When CdCrTe2 in R3m is calculated with DFT-PBEsol, the cell length a is 4.448 Å, the length of lattice vector c is 21.82 Å, the theoretical density is 5.591 g/cm^3, the average nearest-neighbour interatomic distance is 2.694 Å and the min. internuclear distance is 2.662 Å. When ordered NiGe$_{0.5}$Si$_{0.5}$ in Pmc2$_{1}$, No. 26 is calculated with DFT (LDA), the density of states at the Fermi level is 0.281 states/eV per atom. We ran DFT-PBE on AuMg$_{3}$(0001) surface in P6$_{3}$/mmc, No. 194 (17.2 Å thick) and found that its surface energy per unit area is 0.87 J m⁻². When the (100) surface of ZrO2 in P42/nmc (9.0 Å film) is calculated with DFT-PBE, the VBM depth below vacuum is 4.90 eV. When a neutral As-on-Al antisite (next to 1 As and 3 P) in Al3P2As in P3m1 (under -1.2% of biaxial strain in the (0001) plane ({111} on the underlying cubic axes), 24-atom cell, from the pure elements) is calculated with rSCAN (remark: doubtful: it includes the strain energy of another functional's geometry), the formation enthalpy is 3.01 eV. When C substituting for N (site 2 of 3) in Al5GaN6 in P31m (16.7% C) is calculated with DFT-PBE, the cell length a is 5.517 Å, the length of lattice vector c is 5.078 Å, the average distance from the dopant site to its 4 nearest neighbors is 1.983 Å and the volume change per atom is 3.119 %. We ran PET-MAD-S 1.6+D3(BJ) (machine-learned potential) on In5As4Sb in Cm and found that its bulk elastic modulus is 54 GPa. As measured, TiO2 (rutile, P42/mnm) has an electron affinity of 4 eV (single crystal, vacuum-reduced n-type, derived using Au work function 4.9 eV, Au Schottky barrier height). When the (100) surface plane of rutile (titanium dioxide) (13.8 Å thick) is calculated with LAK, the electron affinity is 5.35 eV.